Calculated properties

clean Si(111)-2×2 with adatoms, band of the rock of PH2 bonded to Si (one mode per cell) at the reacting site after the step PH3(g) → PH2* + H* (at an adatom and the nearest rest atom (bare Si and bare Si)), simulation cell of 1.5 nm² by r2SCAN+rVV10 (remark: the product may have lower forms) -> harmonic wavenumber 691 cm-1, harmonic wavenumber with D in place of H 511 cm-1
SiO2(101) (α-cristobalite, 4.9 single silanols/nm²), band of the Si-O stretch of O bonded to Mo and Si (one mode per cell) at the reacting site after the step O-H* + Mo(NtBu)2(NMe2)2 → O-Mo(NtBu)2(NMe2)* + HNMe2, simulation cell of 1.6 nm² by PBEsol (remark: such values missed their lab check in r2SCAN+rVV10; the product may have lower forms) -> harmonic wavenumber 1035 cm-1